{"compound": "clean tungsten (110) surface", "system": "tris(cyclopentadienyl)lanthanum adsorbed, 1.13 nm² supercell", "method": "r2SCAN+rVV10", "remark": "crowded by its periodic images; the adsorbed molecule has a nearly broken bond", "closest La···W contact, La of the molecule to W of the surface [Å]": 3.01, "closest C···W contact, C of the molecule to W of the surface [Å]": 2.13, "relative lengthening of the molecule's most elongated La-C bond upon adsorption [%]": 88, "adsorbate net charge from Bader analysis [e]": -1.01}